DFT results

| formula | space group | functional | result |
|---|---|---|---|
| Sn4TeS3 | Pm | the study of doping limits (r²SCAN+rVV10, against HSE06's band edges) | n-type doping limit below the conduction band minimum 0.361 eV |
| BaH2 | Pnma | the study of doping limits (r²SCAN, against HSE06's band edges) | n-type doping limit below the conduction band minimum -0.26 eV; p-type doping limit relative to the valence band maximum 2.23 eV |
| orthorhombic BiInS3 | Pnma, #62 | the study of doping limits (r²SCAN, against HSE06's band edges) | n-type doping limit below the conduction band minimum 0.03 eV |
| monoclinic Ca4Al2Si2O11 | C2, #5 | the study of doping limits (r²SCAN+rVV10, against HSE06's band edges) | n-type doping limit below the conduction band minimum 2.35 eV; p-type doping limit relative to the valence band maximum 0.84 eV |
| orthorhombic Cu2SiO3 | P212121, #19 | the study of doping limits (r²SCAN, against HSE06's band edges) | n-type doping limit below the conduction band minimum 0.997 eV; p-type doping limit relative to the valence band maximum -0.88 eV |
| zinc-blende ZnTe | - | the study of doping limits (r²SCAN, against HSE06's band edges) | n-type doping limit below the conduction band minimum 0.37 eV; p-type doping limit relative to the valence band maximum -0.57 eV; larger of the doping-limit offsets EC − E_lim(n) and E_lim(p) − EV 0.37 eV |
| Ba2VN3 | Cmce | the study of doping limits (r²SCAN, against HSE06's band edges) | n-type doping limit below the conduction band minimum -0.63 eV; p-type doping limit relative to the valence band maximum 0.39 eV; doping limit (lesser of n-type and p-type) -0.63 eV |
| chalcopyrite ZnSiP2 | I-42d | the study of doping limits (r²SCAN, against HSE06's band edges) | n-type doping limit below the conduction band minimum -0.054 eV; p-type doping limit relative to the valence band maximum -0.06 eV |
| CaBe2N2 | I4/mcm | the study of doping limits (r²SCAN+rVV10, against HSE06's band edges) | n-type doping limit below the conduction band minimum -0.36 eV |
| orthorhombic Sr3P4 | Fdd2, #43 | the study of doping limits (r²SCAN+rVV10, against HSE06's band edges) | n-type doping limit below the conduction band minimum -0.45 eV; p-type doping limit relative to the valence band maximum -0.31 eV; larger of the doping-limit offsets EC − E_lim(n) and E_lim(p) − EV -0.31 eV |
| tetragonal lead titanate | P4mm, #99 | the study of doping limits (r²SCAN, against HSE06's band edges) | n-type doping limit below the conduction band minimum 0.56 eV; p-type doping limit relative to the valence band maximum 0.27 eV |
| Sb4Te3S3 | Cm | the study of doping limits (r²SCAN+rVV10, against HSE06's band edges) | n-type doping limit below the conduction band minimum 0.19 eV; p-type doping limit relative to the valence band maximum -0.43 eV |
| tetragonal Cd2GeS4 | I-42m, #121 | the study of doping limits (r²SCAN, against HSE06's band edges) | n-type doping limit below the conduction band minimum 0.30 eV; p-type doping limit relative to the valence band maximum 0.88 eV |
| orthorhombic RbVO3 (rubidium metavanadate) | Pbcm, #57 | the study of doping limits (r²SCAN, against HSE06's band edges) | n-type doping limit below the conduction band minimum 0.19 eV |
| monoclinic YSb3Se6 | P21/m, #11 | the study of doping limits (r²SCAN+rVV10, against HSE06's band edges) | n-type doping limit below the conduction band minimum 0.74 eV |
| orthorhombic ordered SnSe0.5S0.5 | Pmc21, #26 | the study of doping limits (r²SCAN+rVV10, against HSE06's band edges) | n-type doping limit below the conduction band minimum 0.03 eV; p-type doping limit relative to the valence band maximum -0.56 eV |
| monoclinic Cu2CdSnTe3S | Cm, #8 | the study of doping limits (r²SCAN+rVV10, against HSE06's band edges) | n-type doping limit below the conduction band minimum 0.28 eV; p-type doping limit relative to the valence band maximum -0.04 eV |
| triclinic CaBi6O4(PO4)4 | P-1, #2 | the study of doping limits (r²SCAN, against HSE06's band edges) | n-type doping limit below the conduction band minimum 1.41 eV; p-type doping limit relative to the valence band maximum 1.88 eV |
| trigonal Sr2Bi2Te5 | P-3m1, #164 | the study of doping limits (r²SCAN+rVV10, against HSE06's band edges) | n-type doping limit below the conduction band minimum 0.21 eV; p-type doping limit relative to the valence band maximum 0.25 eV |
| rhombohedral YZnPO | R-3m, #166 | the study of doping limits (r²SCAN, against HSE06's band edges) | n-type doping limit below the conduction band minimum 0.66 eV; p-type doping limit relative to the valence band maximum -0.70 eV; doping limit (lesser of n-type and p-type) -0.70 eV |
| chalcopyrite cadmium germanium phosphide | I-42d, #122 | the study of doping limits (r²SCAN+rVV10, against HSE06's band edges) | n-type doping limit below the conduction band minimum 0.10 eV; p-type doping limit relative to the valence band maximum -0.08 eV |
| KSCN | Pbcm | the study of doping limits (r²SCAN, against HSE06's band edges) | n-type doping limit below the conduction band minimum 1.79 eV; p-type doping limit relative to the valence band maximum 1.54 eV; larger of the doping-limit offsets EC − E_lim(n) and E_lim(p) − EV 1.79 eV |
| alpha-silver orthovanadate | - | the study of doping limits (r²SCAN, against HSE06's band edges) | n-type doping limit below the conduction band minimum 0.651 eV |
| orthorhombic Ca5Sn2As6 | Pbam, #55 | the study of doping limits (r²SCAN+rVV10, against HSE06's band edges) | n-type doping limit below the conduction band minimum -0.34 eV; p-type doping limit relative to the valence band maximum -0.50 eV; doping limit (lesser of n-type and p-type) -0.50 eV |